Computed values

LDA predicts that Mn1 Nb1 O4 (Cmmm, No. 65) (remark: not the ground state) has a largest atomic spin magnetic moment of 3.522 μ_B. PBEsol predicts that Hf1 O6 Ru1 Sr2 (I4/m, No. 87) (remark: doubtful) has a largest atomic spin magnetic moment of 1.058 μ_B.